mercury indium gallium selenide Hg₂InGa₃Se₈ [C2] / PBE0@PBE / calculated Eg 2.33 eV
VAuZn₂ intermetallic [P4/mmm], (110) facet, 5.8 Å film / DFT (PBE) / density of states within about 0.2 eV of the Fermi energy 0.570 states/eV per atom
Ni₃Sn₄ intermetallic [C2/m], (001) facet, 15.0 Å film / DFT (PBEsol) / density of states within about 0.2 eV of the Fermi energy 0.556 states/eV per atom
ordered W₀.₅Mo₀.₅(010) slab [Cmmm], 9.0 Å film / DFT (PBE) / E_surf 3.03 J m⁻²
NbMo2 [Fmmm], (010) surface, 11.3 Å film / r2SCAN meta-GGA / density of states within about 0.2 eV of the Fermi energy 0.668 states/eV per atom
tantalum molybdenum selenide TaMoSe₄ [P-6m2], I_Se (next to 3 Mo), 1 in 16 / rVV10 / density of states within about 0.4 eV of the Fermi energy 0.408 states/eV per atom
ordered Si₀.₂₅Ge₀.₇₅C [P-43m] / DFT (PBE) / isotropic aggregate VS 5.481 km/s / Debye temperature (elastic) 789.6 K
ordered W₀.₅Mo₀.₅Te₂ [P2₁/m], Bi_W, 1 in 4 / rVV10 / energy of substitution 1.84 eV